First-principles data

SiO2 on 4H-SiC(11-20), Si atom (bonded to 4 C at 1.87 to 1.93 Å; 3.0 Å from the defect's centre; 3.8 Å into the 4H-SiC from the interface) at a Si vacancy (charge +1; spin moment 1 μB; 2.2 Å into the 4H-SiC from the interface) in a stack
functional: r2SCAN ΔSCF on HSE06 geometries
remark: atoms' shifts narrowly missed their lab check; one small model of the interface; the mean of any spin-split line; includes a wider rearrangement of the stack; atoms move off their sites; the frozen core made Si's shifts 12% too large in test molecules
Si 2p core-level shift (CLS) referenced to the average binding energy inside the 4H-SiC with the defect absent: 0.47 eV

nitrided SiO2 on Si(001), Si atom (bonded to 1 N at 1.75 Å, 1 S at 2.16 Å and 2 Si at 2.34 to 2.36 Å; bonded to the added S; 1.2 Å into the Si from the interface) at a regular Si-Si bond with added S (charge 0; 0.9 Å into the Si from the interface) in a stack
functional: PBEsol ΔSCF on HSE06 geometries
remark: atoms' shifts narrowly missed their lab check; one small model of the interface; the frozen core made Si's shifts 12% too large in test molecules
Si 2p XPS chemical shift from the mean binding energy inside the defect-free silicon: 1.05 eV
Si 2p initial-state shift with respect to the average binding energy in the interior of the silicon without the defect: 0.74 eV
Si 2p XPS shift, screening part (ref. average peak position inside defect-free silicon): 0.31 eV

Si0.5Ge0.5 biaxially strained to match the underlying Si(001) substrate, Si atom (bonded to 2 Si at 2.36 Å and 1 Ge at 2.47 Å; 2.1 Å from the defect's centre; 0.7 Å into the Si from the interface) at a Ge vacancy (charge -1; spin moment 1 μB; 0.7 Å into the Si0.5Ge0.5 from the interface) in a stack
functional: PBEsol ΔSCF on HSE06 geometries
remark: atoms' shifts narrowly missed their lab check; one small model of the interface; the mean of any spin-split line; includes a wider rearrangement of the stack; atoms move off their sites; the frozen core made Si's shifts 12% too large in test molecules
Si 2p core-level shift relative to the same atom in the defect-free structure: -0.77 eV

Si4O5N2 on (001)-oriented Si, Si atom (bonded to 1 H at 1.48 Å, 1 N at 1.71 Å and 2 Si at 2.32 to 2.33 Å; bonded to the added H; 1.3 Å into the Si from the interface) at interstitial H (charge +1; 0.1 Å into the Si from the interface) in a stack
functional: PBEsol ΔSCF on HSE06 geometries
remark: atoms' shifts narrowly missed their lab check; one small model of the interface; includes a wider rearrangement of the stack; atoms move off their sites; the frozen core made Si's shifts 12% too large in test molecules
Si 2p XPS chemical shift from the mean binding energy inside the defect-free silicon: 0.67 eV
Si 2p initial-state shift with respect to the average binding energy in the interior of the silicon without the defect: 0.18 eV
Si 2p XPS shift, screening part (ref. average peak position inside defect-free silicon): 0.49 eV